First-principles data

Within DFT-PBEsol, the neutral point defect Mo_{Sn} (9-fold site) in MoSn5 in I4/mcm, tetragonal (24-atom simulation cell, Mo-rich chemical potentials) is found to have a defect formation energy of 2.12 eV.

Within DFT-PBEsol, Pd substituting for Ni (next to 2 Au and 10 Ni) in Ni8Au in I4/mmm (4.17% Pd) is found to have an electronic density of states near the Fermi level (within about 0.4 eV) of 1.505 states/eV per atom, a spin polarization around the Fermi energy of -63.54 %, a total magnetic moment per cell of 13.79 μ_B and a highest spin moment of any atom of 0.633 μ_B.